First-principles data

cubic La2O3 (Ia-3), interstitial Ru, with the pure elements as reservoirs by rev-vdW-DF2 with HSE06 band edges (remark: a lower state may be missing; not checked against measurements) → formation energy with the Fermi level at midgap 2.78 eV, q minimizing the formation energy E_f(q) at EF = Eg/2 above the VBM 2 e
4H-silicon carbide, vacancy–F defect pair (V_C–F_C), kk configuration on C sites, total magnetic moment 1 μ_B for q = +2 and 0 μ_B for q = +1, metastable configuration for q = +1 by DD-r2SCAN + one-dimensional multiphonon theory with HSE06 coupling (remark: such values missed their lab check badly, and real capture can be far faster) → σp(T = 300 K) for direct multiphonon capture of a hole at a defect of charge +1 1.1e-21 cm²
Mo(110), with half a layer of O in threefold hollows (2×1), N atom (in C2H6N; bonded to 2 C, and to 2 Mo of the surface) of reacted HfCp(NMe2)3 (split into C9H17HfN2 (on Mo and O) and C2H6N (on Mo)), coverage 0.89 per nm² by PBEsol ΔSCF on r2SCAN+rVV10 geometries (remark: not checked against measurements; other products may be lower) → core-level N 1s binding-energy shift (relative to N bonded to 2 C and Hf in gaseous HfCp(NMe2)3, a mean over 3 such atoms, after adding the adsorbate-free surface's work function) 0.65 eV
bare Ir(111), ordered monolayer of the phosphonic acid C2H7O3P (R-PO(OH)2 → RPO3H* + ½ H2, R = ethyl), 4.49 molecules per nm², 2 per cell by optB88-vdW on rev-vdW-DF2 geometries (remark: not checked against measurements; a thicker slab probably binds a little more strongly) → energy change per molecule on reaction of the gas with the uncoated surface (negative if energy is released) -1.52 eV
reaction Ru(CH2CHCHCH2)(PhEt)* → Ru(CH2CHCHCH2)* + PhEt* on Ru(0001) precovered with 3.8 NH per nm², 1.59 nm² cell, PhEt: ethylbenzene by r2SCAN+rVV10//rev-vdW-DF2 (remark: the same calculation in rev-vdW-DF2 missed its lab check on clean surfaces' barriers; a bond is so stretched that an adsorbate may be little more than its pieces) → intrinsic activation energy of the surface step, from the adsorbed reactant 0.27 eV
vanadium disilicide (VSi₂) (P6₂22), one S atom captured by the V monovacancy, S coordinated by 6 Si and 1 V by RPBE on rescaled r2SCAN geometries (remark: not checked against measurements) → vacancy trapping energy of interstitial sulfur neglecting zero-point energy (positive when trapping is favorable) 3.63 eV, S–vacancy binding energy (relative to interstitial S, positive for attraction, with r2SCAN ZPE correction) 3.64 eV
polar orthorhombic (Pca21) Hf0.5Zr0.5O2 with Y on 9.38% of the cation sites and V on 9.38% of the cation sites, stress-free, one quasi-random Hf13Zr13Y3V3O64 cell, uniform polarization reversal with the polar and spacer layers swapping roles by LDA (remark: not checked against measurements; the polar phase is strongly distorted) → reaction energy of polarization switching, E_final − E_initial, without dopant rearrangement 11.2 meV per formula unit, half the switched polarization along c 47.3 μC/cm²
Pmc21 MgZnO₂ doped with 2.6×10^21 cm^-3 Ge on Mg sites (12.5% substitution), ordered alloy, neutral dopants in a periodic supercell, undoped r2SCAN lattice parameters, without SOC by TASK on r2SCAN geometries (remark: not checked against measurements; the host is distorted throughout the cell; the valence band edge is ill-defined) → calculated ε̄ − EV of the second-lowest in-gap impurity band 1.44 eV, calculated lower edge of the second-lowest in-gap impurity band relative to the valence band maximum 1.16 eV, calculated E_top of the second-lowest in-gap impurity band − E_VBM 1.55 eV, occupation fraction of the 2nd-lowest gap-state impurity band 100 %, Ge projection of the second impurity band up from the bottom of the gap 31 %, fraction on the neighbours of Ge of the second-lowest impurity band in the gap 54 %